Computed values

Crystal; Space group; Case; Theory; Remark; Result
bare Ir(111); -; "band of the rock of CH3 bonded to C (mixed with the twist of CH2 bonded to C and Ir; the higher in wavenumber of 2 such; one mode per cell) at the reacting site before the step Et* + H* → C2H6 (earlier: C2H6 dissociates at a bond to H), 1.0 nm² cell"; rev-vdW-DF2; not checked against measurements; infrared band strength per cell for out-of-plane polarisation 0.0 km/mol
aqueous SiH2(GeH3)-OH + HF reaction (Si–O cleavage, SiGe cluster model); -; 1 M etchant, 3 more waters treated explicitly, associative channel; ωB97M-V/C-PCM//B3LYP-D4; "this method missed its lab check; no saddle was found, so a constrained structure stands in for it"; TS3 free energy vs. free reactants (Si-O bond rupture, 25 °C) 23.7 kJ mol⁻¹
polar orthorhombic (Pca21) ZrO2 with Mg on 6.25% of the cation sites and Mo on 6.25% of the cation sites; -; stress-free, one quasi-random Zr28Mg2Mo2O64 cell, uniform polarization reversal with oxygen crossing the cation planes, through Pbcm; r2SCAN+rVV10; not checked against measurements; "switching barrier Eb 110.8 meV per formula unit; energy difference between the reversed and initial states at fixed dopant positions 3.5 meV per formula unit; c-axis spontaneous polarization, half the polarization change on switching 68.5 μC/cm²"
Si-O acid-hydrolysis TS2 of the SiO2 cluster model SiF3-OSi(OH)3 with H3O⁺ in water; -; "2 further explicit waters, etchant at 1 mol/L, associative path; at this point: Si-O forms"; ωB97M-V/SMD//B3LYP-D4; -; "WBI of the Si–O bond to the leaving group 0.66; IAO partial charge of the central Si 2.03 e; IAO charge on the leaving O -1.03 e; Wiberg index for the partially formed Si-O bond 0.10"
monoclinic ZrO2; P21/c; Cd on Zr's site, charge -1, spin 1/2, about C1 symmetry, nucleus: Cd with 7 O at 2.16 to 2.48 Å, part of the defect, 2.48 Å from the atom with the most spin; HSE06; this charge is never the stable one; "net spin within the atom's Voronoi cell 0.018 electrons; s-orbital spin population in the atom's PAW sphere -0.006 electrons; spin-up minus spin-down p occupation in the atom's PAW sphere -0.003 electrons; d contribution to the site's PAW-sphere spin magnetisation 0.023 electrons; f-electron spin density integrated over the atomic PAW sphere 0.002 electrons"
loss of one H⁺ and 3 H2O from [Hg(C2H8N2)(H2O)4]²⁺ to give [Hg(C2H8N2)(OH)]⁺ in aqueous solution; -; ligand, in any protonation state: ethylenediamine; r2SCAN-D4/SMD//B3LYP-D4 with 12 explicit outer waters; "the same calculation in ωB97M-V/SMD missed its lab check; the method's mean absolute error on like measurements is 2.6 log units"; pK_a at 25 °C 0.9
cubic Ni3Si; Pm-3m, #221; lithium in an interstitial position (Li_i); RPBE on r2SCAN geometries; not checked against measurements; heat of solution of Li from bulk lithium 3.21 eV
bilayer MoSSe along the AbA BcB → AbA CaC sliding path (bottom layer Se-Mo-S, top layer S-Mo-Se, read upward); -; ε_biaxial = -4%, registry given bottom first, anions in caps; r2SCAN+rVV10; not checked against measurements; "γDW (shear, Frenkel-Kontorova) 1.001 eV/nm; tensile-type domain boundary energy (Frenkel-Kontorova) 1.602 eV/nm; FK-model width of a tensile domain boundary 7.40 nm"
solid C12H27S3Sb (SMILES CC(C)(C)[S][Sb]([S]C(C)(C)C)[S]C(C)(C)C); -; molecular crystal, space group P63, 2 formula units per primitive cell, an ordered model of a disordered crystal; r2SCAN-D4//rev-vdW-DF2; "the same calculation in rev-vdW-DF2 missed its lab check on differences between like compounds; melting and decomposition are ignored"; "log10 vapour pressure (Pa) at 25 °C -0.9; log10 vapour pressure (Pa) at 100 °C 2.8; log10 vapour pressure (Pa) at 150 °C 4.6; log10 vapour pressure (Pa) at 200 °C 5.9; equilibrium sublimation temperature at p = 1 Torr 356 K"
amorphous indium-zinc oxide (5:1 In:Zn); -; "O atom (bonded to 2 In and 2 Zn; 3.53 Å from the defect) at an O vacancy holding two H (charge +2; as one H on metal and a hydroxyl; the missing O was bonded to 3 In; nearest metals In at 2.0 Å, In at 2.1 Å, In at 2.3 Å, Zn at 3.4 Å and In at 3.6 Å)"; LAK on r2SCAN geometries; "such values missed their lab check; a learned potential made the glass"; C_Q(¹⁷O) 1.99 MHz
amorphous gallium-zinc oxide (2:1 Ga:Zn); -; pristine structure from quench run 8; r2SCAN ΔSCF; "such values missed their lab check; a learned potential made the glass"; "shift in the mean binding-energy separation (O 1s minus Ga 2p) with respect to crystalline β-Ga2O3 -0.06 eV; avg. O 1s − Zn 2p BE separation shift (sample minus ZnO crystal) -0.04 eV"
AlH(CH3) adsorbed on Al/Sc-terminated Al3Sc(111) precovered with 8.6 CH3 per nm²; -; 1.16 nm² cell; RPBE//rev-vdW-DF2; "the same calculation in rev-vdW-DF2 missed its lab check on clean surfaces; the layer rearranges into a higher form than its reference, and a lower one may exist"; formation energy relative to Al(s) and CH4(g) 1.93 eV